Simulation summary

organosilicate glass (SiCOH) with two methyl groups to three Si (modelled as Si27C18O45H54), one NH3 molecule, at one cell's lowest site, centred 2.11 Å from the nearest atom of the undisturbed glass, closest contact H to H 2.22 Å, at rest | r2SCAN+rVV10 (remark: the glass is a bond-switching model) | harmonic vibrational frequency of the guest's highest mode with the glass atoms frozen: 3560 cm-1 | 2nd highest guest harmonic frequency in the frozen-host approximation: 3550 cm-1 | ω_harm of the guest (3rd highest mode, fixed host): 3440 cm-1 | 4th highest harmonic frequency of the guest (host atoms fixed): 1650 cm-1 | 5th highest harmonic frequency of the guest (host atoms fixed): 1640 cm-1 | 6th highest harmonic frequency of the guest (host atoms fixed): 1100 cm-1
densified amorphous SiO2, one Ne atom, at one cell's lowest site, centred 2.8 Å from the nearest atom of the undisturbed glass, closest contact Ne to O 2.83 Å, at rest | r2SCAN+rVV10 (remark: the glass is a bond-switching model) | harmonic vibrational frequency of the guest's highest mode with the glass atoms frozen: 110 cm-1 | 2nd highest guest harmonic frequency in the frozen-host approximation: 80 cm-1 | ω_harm of the guest (3rd highest mode, fixed host): 50 cm-1